{"formula": "NaCuHgGeS4", "sg": "C2, #5", "xc": "DFT-LDA", "remark": "doubtful: it includes the strain energy of another functional's geometry", "mixing energy relative to Na2HgGeS4 and Cu2HgGeS4 in the I-42m structure [meV/atom]": 17.66}